Simulation summary

compound; system; method; d_min(Zr_ads-Rh_surf) [Å]
ZrCl4(ads) on clean Rh(111); adsorbed without dissociation, 1.01/nm²; rev-vdW-DF2; 2.38